DFT results

At the r2SCAN meta-GGA level, Ni3Si in Pm-3m (L12 structure, in shear on (111) along [11-2], other stresses relaxed) (remark: this method missed its lab check; in r2SCAN an instability sets in before the peak) shows a theoretical shear strength at the first true-stress peak of 8.85 GPa and a τ_ideal/G of 0.087.
According to ωB97M-V/SMD//B3LYP-D4, the Si–N scission of a water-solvated silicon nitride cluster (SiF3-NHSi(NH2)3) by HF in combination with the H3O⁺ cation (3 additional explicit water molecules, 1 M preassociated etchant, associative pathway) (remark: this method missed its lab check) has an Int3 adduct free energy vs. free reactants (25 °C) of -93.3 kJ/mol, a relative Gibbs energy of intermediate 4 (adduct, 25 °C, separated reactants taken as zero) of -83.4 kJ/mol, a ΔG(TS5, Si-N breaking) at 25 °C relative to separated reactants of -75.0 kJ/mol and a ΔG of the product complex vs. separated reactants (25 °C) of -101.1 kJ/mol.
At the r2SCAN meta-GGA level, an O atom (bonded to 2 In and 1 Ga; 3.56 Å from the defect) at an O vacancy holding one H (charge +1; as H on metal; the missing O was bonded to 1 In and 2 Ga; nearest metals Ga at 1.6 Å, Ga at 2.0 Å, In at 2.5 Å, Ga at 3.3 Å and Ga at 3.6 Å) in amorphous indium gallium oxide with an atomic In:Ga ratio of 1:5 (remark: not checked against measurements; a learned potential made the glass; without the cell's charged background, about 0.2 eV higher per unit of positive charge; with the core hole its sign may differ) shows an initial-state ΔBE(O 1s) vs. the O mean in the defect-free film of -0.26 eV and an O 1s binding energy shift without final-state effects, relative to the same atom in the absence of the defect of 0.19 eV.
At the r2SCAN meta-GGA level, an O atom (bonded to 1 In, 1 Ga and 1 Zn; 3.35 Å from the defect) at an O vacancy with one H 2.1 Å away (charge -1; as H on metal; the missing O was bonded to 1 Ga and 3 Zn; the metals nearest to the vacant site are Ga at 1.5 Å, Zn at 1.7 Å, Zn at 1.8 Å, Zn at 2.0 Å and Zn at 3.3 Å) in amorphous In-Ga-Zn oxide (In:Ga:Zn = 1:1:2) (remark: not checked against measurements; a learned potential made the glass; it may ionize in a larger cell; metals trap two of the electrons, and in HSE06 such forms are almost never as stable as charge +1; without the cell's charged background, about 0.2 eV higher per unit of positive charge; with the core hole its sign may differ) shows an initial-state ΔBE(O 1s) vs. the O mean in the defect-free film of -0.32 eV and an O 1s binding energy shift without final-state effects, relative to the same atom in the absence of the defect of -0.09 eV.
At the HSE06 hybrid DFT level, the P–Mn complex (PN–MnGa) in wurtzite GaN (charge +1, spin 3/2, about Cs symmetry, nucleus: Ga with 3 N at 1.92 to 1.93 Å and 1 P at 2.25 Å, 3.72 Å from the atom with the most spin, mean of 2 alike) (remark: the isotropic part lacks core polarization) shows a smallest-magnitude principal value of the ⁶⁹Ga hyperfine tensor of 11.4 MHz, a ⁶⁹Ga principal hyperfine coupling constant (second largest in magnitude) of 11.4 MHz and a gallium-69 hyperfine parameter along the principal axis of strongest coupling of 15.4 MHz.
At the r2SCAN meta-GGA level, an O atom (bonded to 1 In and 2 Ga; to 1 In, 2 Ga and 1 Zn without the defect; 2.38 Å from the defect) at interstitial H (charge +1; as a hydroxyl; nearest metals Zn at 2.5 Å, In at 2.7 Å, Zn at 2.7 Å, In at 2.8 Å and Ga at 3.1 Å) in amorphous 2:3:1 indium-gallium-zinc oxide (remark: such values missed their lab check; a learned potential made the glass; includes a lasting rearrangement of the glass; the sign means little, as η is near 1) shows a ¹⁷O NMR quadrupolar coupling parameter C_Q of -1.69 MHz and a ηQ of 0.92.
According to RPBE, Si diffusion along the Σ3 (111)[1-10] symmetric tilt grain boundary in fcc Cu (remark: the same calculation in r2SCAN missed its lab check) has an energy of substitutional Si above the most favourable Si configuration there of 0.00 eV and an energy of substitutional Si paired with an Cu-site vacancy, relative to the lowest-energy Si state there of 0.91 eV.
According to DD-r2SCAN, Fe on the Si site (FeSi) in 3C-SiC in F-43m, no. 216 (total spin moment of 3 μB in the +1 charge state and 4 μB in the 0 charge state) (remark: such values missed their lab check) has a vertical emission energy for radiative electron capture at charge state +1 of 1.61 eV, an optical ionization energy (vertical) for electron detrapping from charge 0 of 2.19 eV, a vertical emission energy for radiative hole capture at charge state 0 of 0.42 eV and a vertical excitation energy from the VBM to the defect level, initial charge state +1 of 1.00 eV.
At the HSE06 hybrid DFT level, the B–B complex (BAl–BAl) in wurtzite AlN in P6_3mc, no. 186 (charge +1, spin 1/2, about C1 symmetry, nucleus: N with 1 B at 1.66 Å and 3 Al at 1.93 to 1.95 Å, 2.49 Å from the atom with the most spin) shows a ¹⁴N isotropic hyperfine coupling constant of 15.7 MHz, a nitrogen-14 anisotropic hyperfine parameter (A∥ − a)/2 of 4.59 MHz, a quadrupolar coupling constant CQ for nitrogen-14 of 1.54 MHz, a quadrupolar asymmetry parameter ηQ of 0.22, a spin density integrated over the atom's Voronoi cell of 0.084 electrons and a net s-electron spin within the atom's projector augmented-wave sphere of 0.006 electrons.
At the rev-vdW-DF2 level, HCOOH* → CHOH* + O* on Ru(0001) precovered with 2.9 CH2CHCH2/nm² (supercell area of 1.02 nm²) (remark: this method missed its lab check on clean surfaces' barriers; an adsorbed state may be short-lived) shows a reverse Ea relative to isolated adsorbed products of 1.02 eV.
At the PBEsol on rescaled r2SCAN geometries level, Ar bound to the Co vacancy in CoSi2 in Fm-3m, no. 225 (Ar coordinated by 8 Si) (remark: not checked against measurements) shows an Eb of interstitial Ar to the vacancy (no ZPE, Eb > 0 for attraction) of 1.43 eV and an Ar–vacancy binding energy (relative to interstitial Ar, positive for attraction, with r2SCAN ZPE correction) of 1.43 eV.
At the r2SCAN meta-GGA level, a Ga atom (bonded to 5 O; to 4 O without the defect; 3.51 Å from the defect) at an O vacancy (charge 0; the missing O was bonded to 2 In and 1 Zn; nearest metals In at 1.8 Å, Zn at 2.0 Å, In at 2.1 Å, In at 3.5 Å and Ga at 3.5 Å) in amorphous 4:2:3 indium-gallium-zinc oxide (remark: not checked against measurements; a learned potential made the glass; with the core hole its sign may differ) shows an initial-state ΔBE(Ga 1s) vs. the Ga mean in the defect-free film of -0.06 eV and a Ga 1s binding energy shift without final-state effects, relative to the same atom in the absence of the defect of -0.10 eV.